First-principles data

| compound | symmetry | case | method | result |
|---|---|---|---|---|
| tetragonal W2ZnCuSr4O12 | P4/m | - | r²SCAN | volume per atom 12.4 Å3/atom |
| tetragonal Ga7AgBa2 | P-4m2 | - | r²SCAN | bulk modulus B0 54 GPa |
| triclinic CuI3 | P-1 | - | HSE06 | calculated minimum vertical gap between the valence and conduction bands 0.81 eV |
| hexagonal MoHgN2 | P63/mmc | - | r2SCAN+rVV10 | E_f -0.18 eV/atom |
| orthorhombic GaV20Si4C7 | Cmm2 | - | r²SCAN | D_calc 6.08 g cm⁻³; ΔE vs. competing phases 75 meV/atom; cohesive energy 5.79 eV/atom; DOS at the Fermi level 0.42 per eV per atom |
| PbLa2Te4 | I-42d | (100) surface | r²SCAN | specific surface energy 0.35 J m⁻² |
| rhombohedral ZnPdCa2 | R3m | - | r2SCAN+rVV10 | volume per atom 28.2 Å3/atom |
| γ-AlTi(110) surface | P4/mmm | - | r²SCAN | vacuum work function 4.09 eV |